Calculated properties

Compound, Functional, Remark, Hirshfeld charge at the Ni center of the product [e]
oxidative addition NiCl2(g) + SiH2Cl2(g) → NiH(SiHCl2)Cl2(g), ωB97X-D3(BJ), "spin-contaminated; a species has a lower, rearranged form; a species is a high-lying singlet, not what would really form", 0.14